HSE predicts that palmierite-type strontium orthovanadate (-1.5% equibiaxial strain in (0001)) has a calculated band gap of 5.4 eV. When unstrained Sr3V2O8 (rhombohedral, R-3m) is measured, the optical gap is 3.85 eV (fundamental absorption boundary, optical absorption).